DFT results

- MgRu2Al3 (P4/mmm): r²SCAN intraband plasma frequency 4.36 eV, root mean square (RMS) electron velocity on the Fermi surface 7.05 ×10⁵ m/s, resistivity–mean free path product (ρλ) 18.6 ×10⁻¹⁶ Ω m², minimum plasma frequency 3.47 eV, Drude plasma energy (maximum over directions) 4.74 eV, resistivity–mean free path product along the best axis 15.8 ×10⁻¹⁶ Ω m²
- triclinic RbK6NaO (P1): r²SCAN intraband plasma frequency 2.76 eV, root mean square (RMS) electron velocity on the Fermi surface 5.52 ×10⁵ m/s, resistivity–mean free path product (ρλ) 36.5 ×10⁻¹⁶ Ω m², minimum plasma frequency 2.65 eV, Drude plasma energy (maximum over directions) 2.84 eV, resistivity–mean free path product along the best axis 34.7 ×10⁻¹⁶ Ω m²
- monoclinic La3Ni7Ge4 (C2/m): r²SCAN intraband plasma frequency 2.72 eV, root mean square (RMS) electron velocity on the Fermi surface 2.85 ×10⁵ m/s, resistivity–mean free path product (ρλ) 20.4 ×10⁻¹⁶ Ω m², minimum plasma frequency 2.09 eV, Drude plasma energy (maximum over directions) 3.43 eV, resistivity–mean free path product along the best axis 14.0 ×10⁻¹⁶ Ω m²
- tetragonal Pt9Al2Sn (P4/mmm): r²SCAN intraband plasma frequency 2.89 eV, root mean square (RMS) electron velocity on the Fermi surface 2.96 ×10⁵ m/s, resistivity–mean free path product (ρλ) 19.0 ×10⁻¹⁶ Ω m², minimum plasma frequency 2.11 eV, Drude plasma energy (maximum over directions) 3.21 eV, resistivity–mean free path product along the best axis 15.9 ×10⁻¹⁶ Ω m²
- orthorhombic Ca2Pt3Al9 (Cmcm): r²SCAN intraband plasma frequency 3.10 eV, root mean square (RMS) electron velocity on the Fermi surface 6.32 ×10⁵ m/s, resistivity–mean free path product (ρλ) 34.4 ×10⁻¹⁶ Ω m², minimum plasma frequency 2.09 eV, Drude plasma energy (maximum over directions) 3.56 eV, resistivity–mean free path product along the best axis 26.4 ×10⁻¹⁶ Ω m²
- tetragonal MnRhO4 (I41md): r²SCAN+U intraband plasma frequency 1.17 eV, root mean square (RMS) electron velocity on the Fermi surface 2.09 ×10⁵ m/s, resistivity–mean free path product (ρλ) 79.7 ×10⁻¹⁶ Ω m², minimum plasma frequency 0.92 eV, Drude plasma energy (maximum over directions) 1.28 eV, resistivity–mean free path product along the best axis 69.1 ×10⁻¹⁶ Ω m²
- monoclinic NaTl3Tc2O8 (C2/m): r²SCAN intraband plasma frequency 0.36 eV, root mean square (RMS) electron velocity on the Fermi surface 0.88 ×10⁵ m/s, resistivity–mean free path product (ρλ) 406 ×10⁻¹⁶ Ω m², minimum plasma frequency 0.30 eV, Drude plasma energy (maximum over directions) 0.42 eV, resistivity–mean free path product along the best axis 363 ×10⁻¹⁶ Ω m²
- tetragonal Mg2Co5GeB2 (P4/mbm): r²SCAN intraband plasma frequency 2.56 eV, root mean square (RMS) electron velocity on the Fermi surface 3.10 ×10⁵ m/s, resistivity–mean free path product (ρλ) 26.1 ×10⁻¹⁶ Ω m², minimum plasma frequency 2.06 eV, Drude plasma energy (maximum over directions) 3.33 eV, resistivity–mean free path product along the best axis 15.6 ×10⁻¹⁶ Ω m²